First-principles data

B2 LiPd by SevenNet-l3i5 (machine-learned potential) -> formation energy -0.43 eV per atom